2H-ScCuO2 (space group P63/mmc), substitutional Re impurity at the Sc site (Re_Sc), dopant: Re, 12.5% / DFT (LDA) / net spin moment of the cell: 2 μB / largest spin moment on one atom: 1.006 μB
Ca3Mg2Al (space group P2/m) / hybrid DFT (HSE06) / density of states within about 0.4 eV of the Fermi level: 0.570 states/eV per atom
BaRu2Ge2 (space group Fddd) / BEEF-vdW / calculated band gap: 0.0 eV
Zr6C5O (space group C2/m), B substituting for C (site 1 of 3), 1 in 20 / DFT (r2SCAN) / density of states within about 0.4 eV of the Fermi level: 0.201 states/eV per atom
Ga2Al2BAs5 (space group R3m), neutral B-on-Ga antisite (site 1 of 2), 40-atom cell / r2SCANh / calculated widest gap near the Fermi level: 0.895 eV / calculated gap between filled and empty levels: 0.895 eV
Rb3LiAg2BiSb (space group Pm) / hybrid DFT (HSE06) / volume: 37 Å³/atom
LaGa6 (space group P4/nbm), (101) surface, 7.1 Å film / DFT-PBEsol / mean distance to the nearest neighbour: 2.670 Å / distance between the film's outermost nuclei: 6.403 Å / shortest distance between two atoms: 2.479 Å
(110)-oriented Y3Te2Se surface (space group I4/mmm), thickness t = 8.9 Å / r2SCAN+SOC (remark: doubtful: it includes the strain energy of another functional's geometry) / surface energy: 0.4 J/m2